Calculations on Pt2In3 (P-3m1) (-3% uniaxial strain along [11-20]) with PBEsol (remark: doubtful) yield a total energy per atom referenced to zero strain of 5.271 meV/atom.
With PET-OMat-S (machine-learned potential), we obtain for Sr2CuO2Cl2 (I4/mmm) (ε = +3% along [110], all other strain components zero) a total energy per atom referenced to zero strain of 7.344 meV/atom and an axial stress under uniaxial loading (tensile positive) of 4.131 GPa.